Computed values

Q: What does DD-r2SCAN give for a defect pair of P replacing Si and P replacing Si in beta-trisilicon tetranitride (net spin 0 μB at charge +2 and 1 μB at charge +1) (remark: one charge is never the lowest (negative U); the pair isn't bound at some charges)?
A: The offset ΔQ of the potential energy curve minima for charge states +2 and +1 is 2.45 amu^½ Å and the largest atomic displacement between the +2 and +1 charge states is 0.34 Å.

Q: What does HISS give for B on Si's site next to interstitial Cu in alpha-quartz SiO2 (P3221) (net spin 1 μB at charge -1 and 0 μB at charge -2, in a metastable form at charge -1) (remark: it has rearranged away from the named sites; one charge is never the lowest (negative U))?
A: The offset ΔQ of the potential energy curve minima for charge states -1 and -2 is 5.06 amu^½ Å and the largest atomic displacement between the -1 and -2 charge states is 0.41 Å.

Q: What does HSE06 give for Ge replacing Al in sapphire (aluminum(III) oxide) (net spin 0 μB at charge +1 and 1 μB at charge 0) (remark: one charge is never the lowest (negative U))?
A: The offset ΔQ of the potential energy curve minima for charge states +1 and 0 is 1.89 amu^½ Å and the largest atomic displacement between the +1 and 0 charge states is 0.18 Å.

Q: What does r²SCAN give for Cu replacing Zn in zinc blende ZnS (net spin 1 μB at charge 0 and 0 μB at charge -1)?
A: The offset ΔQ of the potential energy curve minima for charge states 0 and -1 is 1.77 amu^½ Å and the largest atomic displacement between the 0 and -1 charge states is 0.08 Å.

Q: What does r²SCAN give for Re on Sn's site in rutile SnO2 (P42/mnm) (net spin 2 μB at charge +1 and 3 μB at charge 0) (remark: one charge would lose its carrier to a band)?
A: The offset ΔQ of the potential energy curve minima for charge states +1 and 0 is 1.21 amu^½ Å and the largest atomic displacement between the +1 and 0 charge states is 0.08 Å.

Task: estimate the HSE06 result for Ir on Ga's site in zinc-blende GaP (F-43m) (net spin 1 μB at charge +1 and 0 μB at charge 0) (remark: the spin is unsure).
Answer: offset ΔQ of the potential energy curve minima for charge states +1 and 0 4.08 amu^½ Å and largest atomic displacement between the +1 and 0 charge states 0.18 Å

Task: estimate the HISS result for Bi on Ge's site next to S on Ge's site in diamond-cubic Ge (Fd-3m) (net spin 0 μB at charge +1 and 1 μB at charge 0) (remark: it has rearranged away from the named sites; one charge is never the lowest (negative U)).
Answer: offset ΔQ of the potential energy curve minima for charge states +1 and 0 3.99 amu^½ Å and largest atomic displacement between the +1 and 0 charge states 0.27 Å

Task: estimate the HSE06 result for Cu replacing Ge in argutite (germanium(IV) oxide) (net spin 2 μB at charge -1 and 1 μB at charge -2).
Answer: offset ΔQ of the potential energy curve minima for charge states -1 and -2 1.08 amu^½ Å and largest atomic displacement between the -1 and -2 charge states 0.10 Å

Task: estimate the r²SCAN result for a vacancy of Hf next to interstitial H in monoclinic HfO2 (P21/c) (net spin 1 μB at charge 0 and 0 μB at charge -1).
Answer: offset ΔQ of the potential energy curve minima for charge states 0 and -1 4.08 amu^½ Å and largest atomic displacement between the 0 and -1 charge states 0.30 Å

Task: estimate the HISS result for a defect pair of As on the Ga site and the Ga vacancy in zinc blende gallium monoarsenide (net spin 2 μB at charge +1 and 1 μB at charge 0) (remark: the same atoms are lower as another defect; the spin is unsure).
Answer: offset ΔQ of the potential energy curve minima for charge states +1 and 0 3.68 amu^½ Å and largest atomic displacement between the +1 and 0 charge states 0.28 Å

Task: estimate the HSE06 result for a defect pair of Si replacing Ga and the F interstitial in monoclinic indium gallium zinc oxide (P2/m, monoclinic) (with its cations ordered, net spin 2 μB at charge +2 and 1 μB at charge +1) (remark: the same atoms are lower as another defect; the pair isn't bound at some charges).
Answer: offset ΔQ of the potential energy curve minima for charge states +2 and +1 3.32 amu^½ Å and largest atomic displacement between the +2 and +1 charge states 0.23 Å

Q: What does HSE06 give for interstitial Ge near the interface of HfO2/SiO2 on Si0.75Ge0.25(001) strained to Si (0.9 Å into the Si0.75Ge0.25 from interface 4, the lower (001) face of Si0.75Ge0.25 against SiO2, bonded to 3 O at charge +2, bonded to 2 Si at charge -1) (remark: one site in one model; one charge is only metastable; this method missed its lab check)?
A: The total mass-weighted displacement, +1/0 is 3.3 amu^½ Å.

Q: What does r²SCAN give for interstitial B in C (Fd-3m) (net spin 1 μB at charge 0 and 0 μB at charge -1) (remark: the same atoms are lower as another defect; may be a broken-symmetry spin state; it has rearranged away from the named sites)?
A: The offset ΔQ of the potential energy curve minima for charge states 0 and -1 is 1.03 amu^½ Å and the largest atomic displacement between the 0 and -1 charge states is 0.16 Å.

Task: estimate the HSE06 result for C on O's site in monoclinic ZrO2 (P21/c) (on the O site with 4 Zr neighbours at a mean 2.21 Å, net spin 1 μB at charge -1 and 0 μB at charge -2) (remark: one charge is never the lowest (negative U)).
Answer: offset ΔQ of the potential energy curve minima for charge states -1 and -2 1.90 amu^½ Å and largest atomic displacement between the -1 and -2 charge states 0.11 Å

Task: estimate the HISS result for a defect pair of Ca replacing Ga and the Ga vacancy in monoclinic gallium sesquioxide (on the Ga site with 4 O neighbours at a mean 1.84 Å and the Ga site with 6 O neighbours at a mean 2.00 Å, net spin 0 μB at charge -2 and 1 μB at charge -3, in a metastable form at charge -2) (remark: one charge is never the lowest (negative U); may be a broken-symmetry spin state; the pair isn't bound at some charges; an unsure charge correction).
Answer: offset ΔQ of the potential energy curve minima for charge states -2 and -3 2.62 amu^½ Å and largest atomic displacement between the -2 and -3 charge states 0.15 Å

Task: estimate the r²SCAN result for Si on Ga's site next to a vacancy of Ga in wurtzite GaN (P63mc) (net spin 1 μB at charge -1 and 0 μB at charge -2).
Answer: offset ΔQ of the potential energy curve minima for charge states -1 and -2 1.41 amu^½ Å and largest atomic displacement between the -1 and -2 charge states 0.09 Å